Calculated properties

Q: What does r2SCAN meta-GGA give for In at the Sb position (InSb) in Zr6PtSb2 (P31m) (1 out of 12)?
A: The ΔE_sub is 1.46 eV.

Task: estimate the optB88-vdW result for Ta at the Sn position (TaSn) (site 4 of 4) in Sn4S6SeTe (P3m1) (1 out of 16) (remark: doubtful: it includes the strain energy of another functional's geometry).
Answer: ΔE_sub -2.13 eV

Task: estimate the PET-OMat-S (machine-learned potential) result for Ge at the As position (GeAs) in In3AsSSe2 (Pmn21) (1 out of 4).
Answer: ΔE_sub 1.07 eV

Task: estimate the PET-OMAD-S (machine-learned potential) result for Sr at the La position (SrLa) in LaAuSi (P-6m2) (1 out of 8).
Answer: ΔE_sub 0.67 eV

Q: What does MACE-MPA-0 (machine-learned potential) give for Bi substituting for Zr (site 2 of 2) in Zr4GaN2S (P-6m2) (1 in 16)?
A: The ΔE_sub is 3.20 eV.

Q: What does SCAN give for P at the As position (PAs) (site 3 of 4) in In2Ga2Al3As7 (Cm) (1 out of 14) (remark: doubtful: it includes the strain energy of another functional's geometry)?
A: The ΔE_sub is -0.18 eV.

Q: What does HSE06 hybrid DFT give for Pb substituting for Sb in Ti6VSb2 (P-62m) (1 in 6)?
A: The ΔE_sub is 1.34 eV.

Task: estimate the DFT (PBEsol) result for Na at the Ca position (NaCa) in Ca6Sn2NS (Fm-3m) (1 out of 18).
Answer: ΔE_sub 1.59 eV